DFT results

A lithium substitutional on silver (Li_Ag) (site 4 of 4) in SnIn2Ag9 (P2/m, No. 10) (1 of 18 replaced) was studied in GGA-PBEsol, where its density of states within about 0.4 eV of the Fermi level equals 0.287 states/eV per atom.

Ga substituting for Sn in Cd2SnSe3 (P-3m1) (1 in 4) was studied in GGA-PBEsol, where its density of states within about 0.4 eV of the Fermi level equals 0.155 states/eV per atom.

The (001) surface of TiTa2Si6 (C222) (6.6 Å film) was studied in WC, where its density of states within about 0.2 eV of the Fermi level equals 0.969 states/eV per atom.

An antimony substitutional on silicon (Sb_Si) (next to 1 Co and 3 Ni) in Ni3CoSi8 (Pmmm, No. 47) (1 of 16 replaced) was studied in DFT-LDA, where its density of states within about 0.4 eV of the Fermi level equals 0.267 states/eV per atom.

Pd substituting for Ag in LiAg2Ga (Fm-3m) (1 in 16) was studied in vdW-DF-C09, where its density of states within about 0.4 eV of the Fermi level equals 0.269 states/eV per atom.

Ga4In3ScN8 (P1, No. 1) was studied in PET-MAD-S 1.6 (machine-learned potential), where its shear modulus (Hill average) equals 72.46 GPa, its Young's modulus (Hill average) equals 188.8 GPa, its highest zone-centre vibration of the computed cell equals 661.0 cm⁻¹, its energy of mixing from InGaN2 and ScGaN2 in the Cm structure equals 10.12 meV/atom, its Poisson's ratio (Hill average) equals 0.302 and its longitudinal speed of sound in a polycrystal equals 6.470 km/s.

Within GGA-PBEsol, a neutral scandium-on-cadmium antisite defect (Sc_Cd) in Sc2CdO4 (Fd-3m, No. 227) (supercell size: 28 atoms) (remark: doubtful) is found to have a net spin moment of the cell of 0.174 μB and a largest spin moment on one atom of 0.008 μB.

Within rev-vdW-DF2, the orthorhombic ZnAs (0 0 1) surface (thickness t = 3.8 Å) is found to have a theoretical smallest direct gap of 1.327 eV.